DFT results

Crystal; Space group; System; Theory; Remark; Result
monoclinic hafnia; -; C at the O position adjacent to a H interstitial defect, on the O site with 4 Hf neighbours at a mean 2.20 Å, net spin 1 μB at charge -2 and 0 μB at charge -3; DFT (r2SCAN); "one charge is never the lowest (negative U); the pair isn't bound at some charges; the host also self-traps holes; from an extrapolated curve; such barriers missed their lab check, and real ones can be far lower"; classical barrier for hole capture at charge state -3 (configuration-coordinate diagram) 0.74 eV
diamond cubic silicon; Fd-3m; lattice vacancy adjacent to a Cl interstitial defect, net spin 1 μB at charge +2 and 0 μB at charge +1; DD-r2SCAN; "may be a broken-symmetry spin state; such barriers missed their lab check, and real ones can be far lower"; "classical barrier for hole capture at charge state +1 (configuration-coordinate diagram) 0.00 eV; Marcus activation energy for hole capture by the defect in charge state +1 0.00 eV"
wurtzite GaN; P63mc; interstitial W, net spin 0 μB at charge +4 and 1 μB at charge +3, in a metastable form at charge +4; DD-r2SCAN; such barriers missed their lab check, and real ones can be far lower; "height of the crossing point above the initial-state minimum in the configuration coordinate diagram, electron capture at q = +4 2.40 eV; Eb (Marcus), electron capture, q = +4 1.41 eV; classical barrier for hole capture at charge state +3 (configuration-coordinate diagram) 0.08 eV; Marcus activation energy for hole capture by the defect in charge state +3 0.05 eV"
β-silicon nitride; -; Y at the Si position, net spin 1 μB at charge -2 and 0 μB at charge -3, in a metastable form at charge -2; hybrid DFT (HSE06); "one charge is never the lowest (negative U); such barriers missed their lab check, and real ones can be far lower"; "height of the crossing point above the initial-state minimum in the configuration coordinate diagram, electron capture at q = -2 0.21 eV; Eb (Marcus), electron capture, q = -2 0.15 eV; Marcus activation energy for hole capture by the defect in charge state -3 1.39 eV"